Calculated properties

compound	system	theory	Bader effective charge of carbon in the ground state [e]	max–min spread in initial-state C 1s chemical shifts among like atoms [eV]
Ir(111), with a quarter layer of O in fcc hollows (2×2)	C atom (bonded to 3 H and N; C-N 1.45 Å; one of 4 alike) of intact adsorbed ZrCp(NMe2)3, coverage 0.98 per nm²	r2SCAN on r2SCAN+rVV10 geometries	0.40	0.27